CsCd4P3 (P4/mmm, #123), Vac(P) (q = 0) center (4-fold site), 32-atom simulation cell
functional: DFT-PBEsol
remark: doubtful
net spin moment of the cell: 0.427 μB
largest spin moment on one atom: 0.033 μB

Ba2InSbSe5 (P21, #4), S(Se) center (next to 1 In and 2 Sb), 1 out of 20
functional: SevenNet-l3i5 (machine-learned potential)
substitution energy: -0.08 eV